## rhombohedral GaRh3Pu2 [R-3m]
r²SCAN results
Ga 4s orbital occupancy per atom: 1.0
normalized first moment of the occupied Ga 4s projected density of states about E_F: -7.44 eV
Ga 4p orbital occupancy per atom: 2.0
normalized first moment of the occupied Ga 4p projected density of states about E_F: -3.15 eV

## monoclinic LiV2O7P [P21]
r2SCAN+U results
V 3d orbital occupancy per atom: 2.9
mean energy of the filled vanadium 3d states measured from the valence band edge: -3.54 eV
P 3p orbital occupancy per atom: 1.0
mean energy of the filled phosphorus 3p states measured from the valence band edge: -6.74 eV
O 2p orbital occupancy per atom: 5.0
mean energy of the filled oxygen 2p states measured from the valence band edge: -4.06 eV

## monoclinic BiSr4PI2 [P2/m]
r2SCAN+rVV10 results
Bi 6s orbital occupancy per atom: 1.8
mean energy of the filled bismuth 6s states measured from the valence band edge: -9.55 eV
Bi 6p orbital occupancy per atom: 5.0
mean energy of the filled bismuth 6p states measured from the valence band edge: -0.87 eV
P 3p orbital occupancy per atom: 5.0
mean energy of the filled phosphorus 3p states measured from the valence band edge: -1.25 eV

## monoclinic C4H14Br4N2Pd [P21/c]
r2SCAN+rVV10 results
C 2p orbital occupancy per atom: 2.9
mean energy of the filled carbon 2p states measured from the valence band edge: -5.70 eV
Br 4p orbital occupancy per atom: 5.5
mean energy of the filled bromine 4p states measured from the valence band edge: -2.27 eV

## MnP-type RhSi
r²SCAN results
Rh 4d orbital occupancy per atom: 8.4
normalized first moment of the occupied Rh 4d projected density of states about E_F: -3.37 eV
Si 3p orbital occupancy per atom: 2.6
normalized first moment of the occupied Si 3p projected density of states about E_F: -4.39 eV

## hexagonal SnPt2Ce [P63/mmc]
r²SCAN results
Ce 5d orbital occupancy per atom: 2.3
normalized first moment of the occupied Ce 5d projected density of states about E_F: -2.96 eV
Ce 4f orbital occupancy per atom: 1.1
normalized first moment of the occupied Ce 4f projected density of states about E_F: -0.53 eV
Pt 5d orbital occupancy per atom: 9.0
normalized first moment of the occupied Pt 5d projected density of states about E_F: -3.40 eV

## monoclinic ScY2LaSe4 [P2/m]
r²SCAN results
La 5d orbital occupancy per atom: 2.3
La 4f orbital occupancy per atom: 0.2
normalized first moment of the occupied La 4f projected density of states about E_F: -2.38 eV
Y 4d orbital occupancy per atom: 2.1
Sc 3d orbital occupancy per atom: 1.9
normalized first moment of the occupied Sc 3d projected density of states about E_F: -2.68 eV

## monoclinic CrAlInF6 [C2]
r2SCAN+U results
Cr 3d orbital occupancy per atom: 4.3
mean energy of the filled chromium 3d states measured from the valence band edge: -1.62 eV
F 2p orbital occupancy per atom: 5.7
mean energy of the filled fluorine 2p states measured from the valence band edge: -6.13 eV

## trigonal Ga2SrGe2 [P-3m1]
r²SCAN results
Ge 4p orbital occupancy per atom: 3.3
normalized first moment of the occupied Ge 4p projected density of states about E_F: -2.78 eV

## tetragonal In4ZrY3 [P4/mmm]
r²SCAN results
Y 4d orbital occupancy per atom: 2.1
normalized first moment of the occupied Y 4d projected density of states about E_F: -2.06 eV
Zr 4d orbital occupancy per atom: 3.1
normalized first moment of the occupied Zr 4d projected density of states about E_F: -1.69 eV
In 5s orbital occupancy per atom: 1.1
normalized first moment of the occupied In 5s projected density of states about E_F: -6.03 eV

## cubic CaRb2GeBr6 [Fm-3m]
r2SCAN+rVV10 results
Rb 4p orbital occupancy per atom: 6.0
mean energy of the filled rubidium 4p states measured from the valence band edge: -10.18 eV
Ge 4s orbital occupancy per atom: 2.0
mean energy of the filled germanium 4s states measured from the valence band edge: -5.69 eV
Ge 4p orbital occupancy per atom: 1.6
Br 4p orbital occupancy per atom: 5.6

## monoclinic Fe6O7F5 [C2]
r2SCAN+U results
Fe 3d orbital occupancy per atom: 5.6
mean energy of the filled iron 3d states measured from the valence band edge: -5.77 eV
O 2p orbital occupancy per atom: 5.1
mean energy of the filled oxygen 2p states measured from the valence band edge: -2.68 eV
F 2p orbital occupancy per atom: 5.7
mean energy of the filled fluorine 2p states measured from the valence band edge: -4.57 eV

## Rb2Au2Sn [C2/c]
r²SCAN results
Rb 4p orbital occupancy per atom: 6.0
normalized first moment of the occupied Rb 4p projected density of states about E_F: -12.53 eV
Au 5d orbital occupancy per atom: 9.8
normalized first moment of the occupied Au 5d projected density of states about E_F: -4.28 eV
Sn 5s orbital occupancy per atom: 1.7
normalized first moment of the occupied Sn 5s projected density of states about E_F: -7.00 eV

## monoclinic Np3AcTl2O12 [C2/m]
r2SCAN+U results
O 2p orbital occupancy per atom: 4.5
mean energy of the filled oxygen 2p states measured from the valence band edge: -2.27 eV

## monoclinic Sc4PNS2 [P2/m]
r²SCAN results
S 3p orbital occupancy per atom: 4.8
normalized first moment of the occupied S 3p projected density of states about E_F: -4.96 eV

## rhombohedral Fe2ZnO4 [R3m]
r2SCAN+U results
Zn 3d orbital occupancy per atom: 9.9
mean energy of the filled zinc 3d states measured from the valence band edge: -4.59 eV
Fe 3d orbital occupancy per atom: 5.7
mean energy of the filled iron 3d states measured from the valence band edge: -5.98 eV
O 2p orbital occupancy per atom: 5.2
mean energy of the filled oxygen 2p states measured from the valence band edge: -3.25 eV

## monoclinic Zr2NiTe4 [Cm]
r2SCAN+rVV10 results
Ni 3d orbital occupancy per atom: 9.0
normalized first moment of the occupied Ni 3d projected density of states about E_F: -1.92 eV
Zr 4d orbital occupancy per atom: 3.0
normalized first moment of the occupied Zr 4d projected density of states about E_F: -2.92 eV
Te 5s orbital occupancy per atom: 1.8
normalized first moment of the occupied Te 5s projected density of states about E_F: -11.75 eV

## CoNi [P4/nmm]
r²SCAN results
Co 3d orbital occupancy per atom: 7.7
normalized first moment of the occupied Co 3d projected density of states about E_F: -3.00 eV
Ni 3d orbital occupancy per atom: 8.8
normalized first moment of the occupied Ni 3d projected density of states about E_F: -2.35 eV

## tetragonal Pt2LaGe2
r²SCAN results
Ge 4s orbital occupancy per atom: 1.4
normalized first moment of the occupied Ge 4s projected density of states about E_F: -9.21 eV
Ge 4p orbital occupancy per atom: 2.8
normalized first moment of the occupied Ge 4p projected density of states about E_F: -3.78 eV

## Cs2KInBi2 [Ibam]
r2SCAN+rVV10 results
In 5p orbital occupancy per atom: 1.9
Bi 6s orbital occupancy per atom: 1.7
mean energy of the filled bismuth 6s states measured from the valence band edge: -9.86 eV
Bi 6p orbital occupancy per atom: 4.1
mean energy of the filled bismuth 6p states measured from the valence band edge: -1.01 eV

## PrAg2In [Fm-3m]
r²SCAN results
In 5p orbital occupancy per atom: 2.5
normalized first moment of the occupied In 5p projected density of states about E_F: -2.03 eV

## triclinic Mo2Si4O23P4 [P-1]
r2SCAN+U results
Mo 4d orbital occupancy per atom: 3.5
mean energy of the filled molybdenum 4d states measured from the valence band edge: -4.28 eV
Si 3p orbital occupancy per atom: 0.9
mean energy of the filled silicon 3p states measured from the valence band edge: -6.93 eV
P 3p orbital occupancy per atom: 1.1
mean energy of the filled phosphorus 3p states measured from the valence band edge: -6.49 eV

## orthorhombic RhLaSi [Pnma]
r²SCAN results
Si 3p orbital occupancy per atom: 2.7
normalized first moment of the occupied Si 3p projected density of states about E_F: -3.12 eV

## Sc9HfZr2 [P4/mmm]
r²SCAN results
Sc 3d orbital occupancy per atom: 1.8
normalized first moment of the occupied Sc 3d projected density of states about E_F: -0.91 eV
Hf 5d orbital occupancy per atom: 3.2
normalized first moment of the occupied Hf 5d projected density of states about E_F: -0.97 eV
Zr 4d orbital occupancy per atom: 3.4
normalized first moment of the occupied Zr 4d projected density of states about E_F: -0.92 eV

## monoclinic NpU2Na3N6 [C2/m]
r²SCAN results
U 6d orbital occupancy per atom: 1.8
normalized first moment of the occupied U 6d projected density of states about E_F: -3.79 eV
U 5f orbital occupancy per atom: 2.6
normalized first moment of the occupied U 5f projected density of states about E_F: -1.88 eV
Np 6d orbital occupancy per atom: 1.7
normalized first moment of the occupied Np 6d projected density of states about E_F: -3.59 eV

## monoclinic TlKCs2O3 [C2/m]
r2SCAN+rVV10 results
Tl 6p orbital occupancy per atom: 0.9
mean energy of the filled thallium 6p states measured from the valence band edge: -2.11 eV
O 2p orbital occupancy per atom: 5.1
mean energy of the filled oxygen 2p states measured from the valence band edge: -0.76 eV

## tetragonal AlPt6Ti [P4/mmm]
r²SCAN results
Ti 3d orbital occupancy per atom: 2.7
normalized first moment of the occupied Ti 3d projected density of states about E_F: -3.16 eV
Pt 5d orbital occupancy per atom: 8.9
normalized first moment of the occupied Pt 5d projected density of states about E_F: -3.79 eV
Al 3p orbital occupancy per atom: 2.1
normalized first moment of the occupied Al 3p projected density of states about E_F: -5.06 eV

## Ca4Au9Al13 [P-6m2]
r²SCAN results
Au 5d orbital occupancy per atom: 9.6
normalized first moment of the occupied Au 5d projected density of states about E_F: -5.81 eV
Al 3p orbital occupancy per atom: 2.5
normalized first moment of the occupied Al 3p projected density of states about E_F: -3.64 eV

## Y2Ni3RuSi4 [P-4m2]
r²SCAN results
Si 3p orbital occupancy per atom: 2.9
normalized first moment of the occupied Si 3p projected density of states about E_F: -3.75 eV

## YSc3 [P63/mmc]
r²SCAN results
Y 4d orbital occupancy per atom: 2.3
normalized first moment of the occupied Y 4d projected density of states about E_F: -1.11 eV
Sc 3d orbital occupancy per atom: 1.8
normalized first moment of the occupied Sc 3d projected density of states about E_F: -0.93 eV

## rhombohedral Sc2GeTe [R3m]
r²SCAN results
Te 5s orbital occupancy per atom: 1.7
normalized first moment of the occupied Te 5s projected density of states about E_F: -11.81 eV
Te 5p orbital occupancy per atom: 4.7
normalized first moment of the occupied Te 5p projected density of states about E_F: -3.42 eV

## rhombohedral InHf2P [R3m]
r²SCAN results
Hf 5d orbital occupancy per atom: 3.2
normalized first moment of the occupied Hf 5d projected density of states about E_F: -2.72 eV
In 5s orbital occupancy per atom: 1.2
normalized first moment of the occupied In 5s projected density of states about E_F: -5.49 eV
In 5p orbital occupancy per atom: 2.2
normalized first moment of the occupied In 5p projected density of states about E_F: -2.46 eV